We ran MACE-MPA-0 (machine-learned potential) on ScSi [Pnma] and found that its mean atomic volume is 18.0 A^3/atom. We ran LDA (VWN) on Cu$_6$InSn [P-6m2] and found that its average DOS within approximately ±0.2 eV of the Fermi level is 0.306 states/eV per atom.